At the PBEsol level, the Ta-Mo-Rh-Co compound TaMoRhCo (No. 69) shows a mean bond length at the Ta site for 12-fold coordination of 2.715 angstrom.